{"formula": "Li2ZnGeSe4", "sg": "I-4", "xc": "r²SCAN+rVV10, under hydrostatic pressure", "bulk modulus under hydrostatic pressure [GPa]": 40}
{"formula": "Pt₄Se₃Cl₂", "sg": "C2/c", "xc": "r²SCAN+rVV10, under hydrostatic pressure", "bulk modulus under hydrostatic pressure [GPa]": 47}
{"formula": "β-NaFeO2-type MgSiN₂", "xc": "r²SCAN, under hydrostatic pressure", "bulk modulus under hydrostatic pressure [GPa]": 186}
{"formula": "CuPt-ordered InAlP₂", "sg": "R3m", "xc": "r²SCAN+rVV10, under hydrostatic pressure", "bulk modulus under hydrostatic pressure [GPa]": 80}
{"formula": "NaBe(CO₃)(OH)", "sg": "P2₁", "xc": "r²SCAN+rVV10, under hydrostatic pressure", "bulk modulus under hydrostatic pressure [GPa]": 54}
{"formula": "TaMnSi", "sg": "P-62m", "xc": "r²SCAN, under hydrostatic pressure", "bulk modulus under hydrostatic pressure [GPa]": 170}
{"formula": "Zr2N2S", "sg": "P-3m1", "xc": "r²SCAN+rVV10, under hydrostatic pressure", "bulk modulus under hydrostatic pressure [GPa]": 172}
{"formula": "MoSBr", "sg": "F-43m", "xc": "r²SCAN+rVV10, under hydrostatic pressure", "bulk modulus under hydrostatic pressure [GPa]": 64}
{"formula": "Pr₂Fe₃Co₆Si₉", "sg": "I4/mmm", "xc": "PBEsol, under hydrostatic pressure", "bulk modulus under hydrostatic pressure [GPa]": 178}
{"formula": "Tl2SnCl6", "sg": "Fm-3m", "xc": "r²SCAN+rVV10, under hydrostatic pressure", "bulk modulus under hydrostatic pressure [GPa]": 23}
{"formula": "Mg₄TeSe₃", "sg": "P-6m2", "xc": "r²SCAN+rVV10, under hydrostatic pressure", "bulk modulus under hydrostatic pressure [GPa]": 63}
{"formula": "TlLuF₆", "sg": "P-6", "xc": "r²SCAN, under hydrostatic pressure", "bulk modulus under hydrostatic pressure [GPa]": 79}
{"formula": "SrMgSi", "sg": "Pnma", "xc": "r²SCAN, under hydrostatic pressure", "bulk modulus under hydrostatic pressure [GPa]": 44}
{"formula": "WB₃P₅", "sg": "P6₃mc", "xc": "r²SCAN, under hydrostatic pressure", "bulk modulus under hydrostatic pressure [GPa]": 163}
{"formula": "Tl₂CdSnSe₄", "sg": "I-42m", "xc": "r²SCAN+rVV10, under hydrostatic pressure", "bulk modulus under hydrostatic pressure [GPa]": 31}
{"formula": "RbCaBi", "sg": "P4/nmm", "xc": "r²SCAN+rVV10, under hydrostatic pressure", "bulk modulus under hydrostatic pressure [GPa]": 19}